DFT results

rev-vdW-DF2 run on bond scission of adsorbed CH2CHCCH that gives CH2CHCC* and H* on ruthenium (10-15) (remark: not checked against measurements) finished: ΔE of reaction with adsorbates at infinite separation = -0.49 eV
harmonic transition-state theory on optB88-vdW//rev-vdW-DF2 run on surface reaction MoBr4_ads → MoBr3_ads + Br_ads on Mo(110) with 5.3 × 10¹⁴ cm⁻² of preadsorbed Br, A = 1.12 nm² (remark: the same calculation in rev-vdW-DF2 missed its lab check on clean surfaces' barriers; the layer rearranges into a higher form than its reference, and a lower one may exist; the barrier may be too high, as the path starts above the reactants' lowest state; no saddle, and the path may rise further) finished: log10 of the reverse rate constant in s⁻¹ at 300 °C, per site at unit coverages = 2.1
a mean-field microkinetic model on rev-vdW-DF2 (worse than guessing on published processes) run on thermal ALD of Ir on Ir(111) from Ir(EtCp)(CO)2, then (CH3)2NNH2, doses: 10 Pa for 2 s then 100 Pa for 10 s, with 5 s purges (remark: this model missed its lab check; the precursor already loosens a ligand as it lands; the model has no sink for the precursor's carbon, so any that stays limits growth; no growth of Ir, with solid C favoured; that may be false, as this functional puts deposition too far uphill) finished: net growth per cycle of iridium at a deposition temperature of 100 °C = 0.00 atoms/nm², net growth per cycle of iridium at a deposition temperature of 200 °C = 0.12 atoms/nm²
RPBE run on beta-AlLi (remark: not checked against measurements) finished: Sharvin conductance per unit area through the (001) plane = 0.235 ×10¹⁵ S/m², Sharvin conductance per unit area through the (110) plane = 0.234 ×10¹⁵ S/m², Sharvin conductance per unit area through the (111) plane = 0.228 ×10¹⁵ S/m², ⟨G/A⟩ in the ballistic limit, averaged over all plane normals = 0.234 ×10¹⁵ S/m²
optB88-vdW//r2SCAN+rVV10 run on dimerized Si(100)-(2×1) slab bearing one NH2 per dimer along one side of the row and one H per dimer along the other, reaction Si-H* + aniline → Si-NHPh* + H2, supercell area of 1.18 nm² (remark: r2SCAN+rVV10 missed its lab check on barriers) finished: transition-state energy relative to the adsorbed state = 1.98 eV, energy of the transition state with respect to the separated reactants = 1.21 eV
RPBE on r2SCAN geometries run on Rh (Fm-3m), Co on Rh's site at the coherent twin boundary on (111) (remark: not checked against measurements) finished: E_seg at the site nearest the fault plane, negative for binding = -0.056 eV, minimum segregation energy among sites near the fault, negative if attractive = -0.039 eV
transition-state theory on RPBE//r2SCAN+rVV10 run on clean GaN(10-10), reaction In (adatom) + Ga (top layer) → In (top layer) + Ga (adatom) (an adatom's exchange into the top layer), 1.32 nm² cell (remark: not checked against measurements) finished: log10 of the rate constant in s⁻¹ at 700 °C = 2.8, log10 of the rate constant in s⁻¹ at 900 °C = 4.5, log10 of the rate constant in s⁻¹ at 1100 °C = 5.7
DFT-r2SCAN run on amorphous InGaZnO4 (cooled at 3 K/ps), O atom (neighbours Ga at 1.80 Å (which has 4 O), Ga at 1.85 Å (4 O), In at 2.16 Å (6 O); 3.65 Å from the defect) at an O vacancy holding one H (charge +1; as H on metal; the missing O was bonded to 1 In, 1 Ga and 2 Zn; nearest metals Zn at 1.8 Å, In at 2.2 Å, Zn at 2.3 Å, Zn at 3.0 Å and Ga at 3.1 Å) (remark: not checked against measurements; a learned potential made the glass; without the cell's charged background, about 0.2 eV higher per unit of positive charge; with the core hole its sign may differ) finished: initial-state O 1s core-level binding energy shift relative to the O average in the defect-free film = -0.24 eV, initial-state O 1s core-level shift (CLS) from the same atom's binding energy in the pristine structure = -0.46 eV
PBE0-D3(BJ)//ωB97X-D3(BJ) run on gas-phase dissociation GaHEt2 → GaHEt + C2H5 (remark: not checked against measurements) finished: bond dissociation energy at 0 K = 2.86 eV
rev-vdW-DF2 run on splitting of chemisorbed HN(CH3)2 into adsorbed N(CH3)2 and a hydrogen adatom on Si-terminated NiSi2(111) finished: N-H separation at the saddle point for the dissociating bond = 1.55 Å, magnitude of the TS imaginary frequency with the slab atoms held fixed = 1295 cm^-1, q_ads(TS), net Bader charge = -0.55 e, ΔZPE‡ (forward) = -0.23 eV
DFT-r2SCAN run on non-crystalline In–Ga–Zn oxide with [In]:[Ga]:[Zn] = 1:1:2, O atom (bonded to 2 In and 1 Zn; 2.77 Å from the defect) at interstitial H (charge +1; as a hydroxyl; nearest metals In at 2.5 Å, Zn at 2.5 Å, In at 2.7 Å, In at 2.7 Å and Zn at 2.7 Å) (remark: not checked against measurements; a learned potential made the glass; without the cell's charged background, about 0.2 eV higher per unit of positive charge; with the core hole its sign may differ) finished: initial-state O 1s core-level binding energy shift relative to the O average in the defect-free film = -0.22 eV, initial-state O 1s core-level shift (CLS) from the same atom's binding energy in the pristine structure = 0.18 eV
transition-state theory on optB88-vdW//r2SCAN+rVV10 run on amorphous HfO2 with 6.7×10¹⁴ OH/cm², reaction C4H9S* + H2 → BuSH + H* at a full inhibitor layer of butanethiol (bound by BuSH + OH* → C4H9S* + H2O; 3.3 per nm²), 1.19 nm² surface unit cell, gas-phase pressure of 10 Pa (remark: r2SCAN+rVV10 missed its lab check on layers' densities and losses; one patch of a glass that a learned potential made) finished: Arrhenius activation energy for reaction from the adsorbed state (250 °C) = 1.85 eV, log10 of the surface reaction rate constant relative to the adsorbed state, k in s⁻¹, T = 250 °C = -7.2, base-10 logarithm of the reverse rate coefficient in s⁻¹ at 250 °C = 11.7, log10 k in s⁻¹ for the product desorption step at 250 °C = 12.2, log10 of the probability of reaction per gas-surface collision at 250 °C = -20.6
ωB97X-D3(BJ) run on transition structure for gas-phase silyl-group transfer between NbI5 and SiH4 to form Nb(SiH3)I4 and HI, singlet pathway finished: interatomic distance R(H-I) of the incipient bond = 1.67 Å, Mayer bond order of the forming H-I bond = 0.75
ωB97M-V//ωB97X-D3(BJ) run on the gas-phase ion-pair formation e⁻ + SiCpF → SiCp⁺ + F⁻ + e⁻ (remark: not checked against measurements) finished: thermodynamic threshold (T = 0 K) = 7.84 eV
DD-PBE0 on HSE06 geometries run on alpha-quartz SiO2, C atom occupying a Si lattice site paired with a Ge atom occupying a Si lattice site (CSi–GeSi), charge -1, spin 1/2, about C1 symmetry, nucleus: O with 1 C at 1.32 Å and 1 Ge at 2.00 Å, 2.0 Å from the atom with the most spin (remark: this charge is never the stable one) finished: isotropic ¹⁷O hyperfine constant A_iso = -151 MHz, anisotropic part b of the ¹⁷O hyperfine interaction (A∥ = a_iso + 2b) = -32.5 MHz, ¹⁷O C_Q = -9.46 MHz, atomic spin population (Voronoi partitioning) = 0.185 electrons
DFT-r2SCAN run on Nb segregated to the coincidence interface between Mo(110) and N-terminated wurtzite AlN(000-1), solute coverage 1 atom per 0.84 nm², 6:5 coincidence cell, 19.5° rotation, AlN strained 1.4% and -0.6% (remark: this method missed its lab check; an idealized interface, with no sites tried inside the AlN; includes a transfer of charge that parted faces wouldn't have) finished: change in Griffith work of interfacial separation per solute atom (Rice-Wang, negative if embrittling), solute on the AlN fracture surface = -3.06 eV, W_sep(segregated) − W_sep(clean) per unit area, solute on the AlN fracture surface = -0.58 J/m²
G₀W₀@r2SCAN + r2SCAN relaxation energies run on ceria (CeO2) (Fm-3m), In on Ce's site (remark: r2SCAN misplaces the host's 4f levels; may be too deep; the host's gap may be too narrow; the carriers probably lie mostly on the host's atoms; not converged with the cell's size; not checked against measurements) finished: (+/2+) defect level above the top of the valence band = 0.52 eV
ωB97M-V//ωB97X-D3(BJ) run on reaction TiBr3(g) → TiBr2(g) + Br(g) (remark: not checked against measurements) finished: bond dissociation energy at 0 K = 3.55 eV
ωB97X-D3(BJ) run on transition state of the gas-phase reaction Si(OCH3)3(CH2CH2CH3) + Si(OH)3(Si(OH)3) → Si(OCH3)2(Si(OH)3)(CH2CH2CH3) + Si(OH)3(OCH3), singlet path; second reactant: a molecular model of an oxygen vacancy, which is an Si-Si bond; surface modeled: silica finished: interatomic distance R(Si-O) of the incipient bond = 1.78 Å, Mayer bond order of the forming Si-O bond = 0.68
optB88-vdW//rev-vdW-DF2 run on surface reaction CH2NCH* → CH2NC* + H* on the Si-terminated IrSi(011) surface (axes b < a < c) (remark: not checked against measurements) finished: ΔE of reaction with adsorbates at infinite separation = -0.01 eV
DFT-r2SCAN run on TaSi2 (P6222, #180), vacancy-assisted Zn migration, substituting for Si, as a complex with a vacant Si site (remark: this method missed its lab check) finished: extrinsic diffusion activation energy (fixed vacancy concentration) = 0.88 eV
DFT-r2SCAN run on wz-AlN with B on 16.7% of all cation sites, ordered into alternate cation layers along c, fully relaxed Al40B8N48 supercell, single-domain (remark: the same calculation in r2SCAN+rVV10 missed its lab check) finished: piezoelectric modulus d33 = 4.6 pm/V, piezoelectric modulus d31 = -1.8 pm/V, piezoelectric modulus d15 = -1.4 pm/V, effective thin-film piezoelectric constant d33,f, clamped in plane, along c = 3.66 pm/V
r2SCAN on r2SCAN+rVV10 geometries run on bare NiAl (110) substrate, surface Al atom (bonded to 6 Ni and 3 Al, and to F of the adsorbate; 0.1 Å above the adsorbate-free surface's top heavy atom) beside reacted ClF3 (split into Cl (on Al and Ni) and 3 × F (on Al)), coverage 1.08 × 10¹⁴ cm⁻² (remark: other products may be lower) finished: ground-state Bader charge of Al = 1.77 e, final-state partial charge on Al from Bader analysis, including the charge of the core hole = 0.50 e
scalar-relativistic LDA run on two-atom system of uncharged Hg and Bi in free space, lowest electronic state obtained, classical binary collision, repulsive part of the potential only, energy in the centre-of-mass frame (remark: not checked against measurements) finished: diffusion cross section at 100 eV = 6.26 Å², diffusion cross section at 300 eV = 4.22 Å², diffusion cross section at 1000 eV = 2.50 Å², diffusion cross section at 3000 eV = 1.44 Å²